Task: estimate the rev-vdW-DF2 result for B in place of one Si atom in the top plane of the Si-terminated hexagonal MoSi2(10-11) surface (structural relaxation displaces boron from the site) (remark: this method missed its lab check on pure metals; metastable, as a structure with a displaced host atom lies lower).
Answer: substitution energy (B taken from gaseous BH3 minus 3/2 H2, Si returned to solid Si) 0.13 eV and segregation energy (from the like site 4.5 Å deep, negative if this site is favored) -0.22 eV

Q: What does r²SCAN+rVV10 on rescaled rev-vdW-DF2 geometries give for a substitutional tin impurity on a host site 2.2 Å below the stepped (211) face of rhodium (remark: the same calculation in rev-vdW-DF2 missed its lab check on pure metals; the slab may have a lower magnetic state)?
A: The substitution energy (Sn taken from solid α-Sn, Rh returned to solid Rh) is -0.93 eV and the segregation energy (from the like site 4.5 Å deep, negative if this site is favored) is -0.45 eV.

Q: What does rev-vdW-DF2 give for a single Ge dopant replacing a host atom 0.7 Å under the Ru(10-10) surface (structural relaxation displaces germanium from the site) (remark: this method missed its lab check on pure metals)?
A: The substitution energy (Ge taken from solid Ge, Ru returned to solid Ru) is -1.26 eV and the segregation energy (from the like site 4.6 Å deep, negative if this site is favored) is -1.59 eV.

Q: What does r²SCAN+rVV10 on rescaled rev-vdW-DF2 geometries give for Cu_Ni in NiSi(111) (Ni/Si-terminated, site depth 4.0 Å) (b < a < c setting) (remark: the same calculation in rev-vdW-DF2 missed its lab check on pure metals)?
A: The substitution energy (Cu taken from solid Cu, Ni returned to ferromagnetic solid Ni) is 1.29 eV.